According to optB86b-vdW, Sn2Si4C5Ge (space group Cm) (remark: doubtful: it includes the strain energy of another functional's geometry) has an E_form of 0.27 eV atom⁻¹. At the DFT (PBE) level, In2Ga3Sb5 (space group R3m) shows an E_form of -0.13 eV atom⁻¹.